Calculated properties

Bi$_{3}$Cl$_{16}$Li$_{3}$PbZn [#81] by r2SCAN+rVV10 -> volumetric mass density 4.32 g/cm3, cohesive energy 3.06 eV atom⁻¹
NaGaSnO4 [Pnma] by r2SCAN meta-GGA -> volumetric mass density 5.92 g/cm3, E$_{hull}$ (compound itself excluded from the hull) 35 meV atom⁻¹, cohesive energy 4.59 eV atom⁻¹
barium monoferrite [#14] by r2SCAN+U -> volumetric mass density 4.71 g/cm3, E$_{hull}$ (compound itself excluded from the hull) 9 meV atom⁻¹; vs observed: BaFe2O4 (hexagonal, P63/mmc): density 4.78 g/cm³ (298 K, X-ray)
BiF$_{6}$Hg$_{2}$Ta [#12] by r2SCAN+rVV10 -> volumetric mass density 7.81 g/cm3, E$_{hull}$ (compound itself excluded from the hull) 111 meV atom⁻¹, cohesive energy 4.11 eV atom⁻¹, N(E$_{F}$) 0.09 per eV per atom